Computed values

compound  space group  method  remark  result
orthorhombic Sc2S3  Pbcn  DFT (PBEsol)  -  average volume per atom 19.9 Å³ per atom
hexagonal AlSr3PO3  P63/mmc  DFT (r2SCAN)  without LO-TO splitting  highest Γ-point phonon frequency 959 cm-1
orthorhombic PtPd4  Fmmm  DFT (PBEsol)  -  average volume per atom 14.6 Å³ per atom
Zr3NiAgCuAl3  P-6  WC  -  density of electronic states g(E) within roughly 0.2 eV on either side of the Fermi level 0.543 states/eV per atom